Simulation summary

1T-phase tungsten diselenide
functional: rev-vdW-DF2
calculated bandgap energy: 0.0 eV
experiment: WSe2 (2H): band gap 1.2 eV (indirect, bulk)

Ba2 O9 Sr1 Ti3 (Cm, No. 8), biaxially strained by +1.5% in the (001) plane
functional: DFT (PBEsol)
calculated bandgap energy: 2.1 eV

cubic hafnium oxide (Fm$\bar{3}$m, No. 225)
functional: GW (G0W0 from PBE)
calculated bandgap energy: 5.1 eV
experiment: HfO2 (phase not stated): band gap 5.78 eV

WRuP2 (Pmn21), +1.5% shear strain between [100] and [001]
functional: DFT (PBEsol)
calculated bandgap energy: 0.0 eV